Calculated properties

Q: What does HSE06-D3(BJ)//r2SCAN+rVV10 give for the reaction C6H15Si* + H2O → C6H16OSi + H* at a full inhibitor layer of butyl(dimethylamino)dimethylsilane (bound by SiMe2(nBu)(NMe2) + H* → SiC6H15* + C2H7N; 2.5 per nm²) on non-crystalline HfO2 with 6.7 surface OH groups per square nanometer (1.19 nm² cell) (remark: r2SCAN+rVV10 missed its lab check on layers' densities and losses; one patch of a glass that a learned potential made)?
A: The energy of the adsorbed products relative to the separated reactants is -0.02 eV.

Q: What does rev-vdW-DF2//r2SCAN+rVV10 give for the reaction [C2H5S]* + Ru(tmm)(CO)3 → [C2H5S]Ru(tmm)(CO)2* + CO (Ru(tmm)(CO)3 = tricarbonyl(trimethylenemethane)ruthenium) at a full inhibitor layer of diethyl sulfide (bound by Et2S → C2H5S* + C2H5*; 2.2 per nm²), less one molecule per cell, on clean TiN (100) facet (1.78 nm² cell) (remark: not checked against measurements)?
A: The energy of the adsorbed products relative to the separated reactants is -0.16 eV.

Task: estimate the r2SCAN+rVV10 result for the reaction [C6H12BO2]* + MoO2Cl2 → Cl* + [C6H12BO2]MoO2Cl* at a full inhibitor layer of pinacolborane (bound by HBpin → BC6H12O2* + ½ H2; 2.6 per nm²) on bare Mo(110) (1.54 nm² cell) (remark: not checked against measurements).
Answer: energy of the adsorbed products relative to the separated reactants -4.12 eV

Q: What does HSE06-D3(BJ)//r2SCAN+rVV10 give for the reaction Mo(C6H6)* + H2 → Mo(H2)* + C6H6 on amorphous WO3 with 4.1 OH per nm² (a model of tungsten's native oxide), carrying the product of Mo(C6H6)2 → Mo(C6H6)* + C6H6 (1.46 nm² cell) (remark: not checked against measurements; one patch of a glass that a learned potential made; the precursor's own reaction is doubtful; the reference surface relaxed to a lower form)?
A: The E(separated products) − E(separated reactants) is 1.19 eV.

Task: estimate the optB88-vdW//r2SCAN+rVV10 result for the reaction O-H* + Mo(C6H6)2 → O-Mo(C6H6)(C6H6·H)* on wurtzite-type CoO(0001) surface with a bridging OH coverage of 5.7 nm⁻² (model of the native oxide of Co) (1.40 nm² cell) (remark: not checked against measurements; a structure isn't fully relaxed; this method nearly closes the oxide's gap).
Answer: energy of the adsorbed products relative to the separated reactants, with surface annealing -0.42 eV

Task: estimate the rev-vdW-DF2//r2SCAN+rVV10 result for the reaction [C6H6N]* + Cu(hfac)2 → hfac* + [C6H6N]Cu(hfac) (Cu(hfac)2 = bis(hexafluoroacetylacetonato)copper) at a full inhibitor layer of aniline (bound by aniline → C6H6N* + ½ H2; 5.4 per nm²), less one molecule per cell, on clean copper (111) surface (1.48 nm² cell) (remark: not checked against measurements; a product has no bond to the surface, and might desorb; a surface atom is drawn up, over an unknown barrier).
Answer: E(separated products) − E(separated reactants) 2.12 eV

Q: What does rev-vdW-DF2//r2SCAN+rVV10 give for the reaction Ru(tmm)(CO)3 → Ru(tmm)(CO)2* + CO (Ru(tmm)(CO)3 = tricarbonyl(trimethylenemethane)ruthenium) at a full inhibitor layer of butylphosphonic acid (bound by BuPO3H2 + OH* → PC4H10O3* + H2O; 3.4 per nm²) on model native oxide of Mo: a-MoO3, 4.1 OH nm⁻² (1.46 nm² cell) (remark: not checked against measurements; a structure isn't fully relaxed; one patch of a glass that a learned potential made)?
A: The E(separated products) − E(separated reactants) is 1.47 eV.

Task: estimate the rev-vdW-DF2//r2SCAN+rVV10 result for the reaction butanal → butanal* (bound by its C and its O, with one of the surface's OH pulled off it and onto the C) on Cu2O(100) with 5.6 bridging OH per nm² (a model of copper's native oxide) (1.43 nm² cell) (remark: not checked against measurements).
Answer: energy of the adsorbed products relative to the separated reactants -0.73 eV